First-principles data

Calculations on a (010)-oriented surface of Ga2Te3 in Cc, #9 with r²SCAN yield an ionization potential of 5.11 eV.
Calculations on La7In3 in Immm, #71 with r2SCAN+rVV10 yield a bulk modulus of 44 GPa.